Calculated properties

- hexagonal Na2S (sodium monosulfide) (P63/mmc, #194), at a pressure of 4 GPa: PBEsol+D3(BJ) hole mass (harmonic mean over directions) 0.535 m_e